Computed values

- VAgCs2S4 (No. 70), (010) facet, 10.5 Å thick: HSE06 calculated band-gap energy 1.70 eV